Calculated properties

compound & space group & theory & width of hyperbolic range [eV] & mean interband ε2 from 800 to 2500 nm \\
\hline
Ca$_{4}$CuZn$_{3}$ & Pmm2 & r²SCAN & 0.00 & 30 \\
Ba$_{3}$Pd$_{3}$Zn$_{8}$ & Immm & r²SCAN & 0.00 & 36 \\